DFT results

Task: estimate the HSEsol result for LiAgAl2Se4 [I-4, tetragonal] (remark: without LO-TO splitting).
Answer: maximum zone-center phonon frequency (no LO-TO splitting) 376 cm-1

Q: What does r2SCAN give for sinoite (disilicon dinitride oxide) (+1.12% shear, axes [001] and [100])?
A: The static dielectric constant κ is 5.9.
When Si2N2O (Cmc21) is measured, the static permittivity is 6.1 (ceramic, sintered with lithium oxide additive).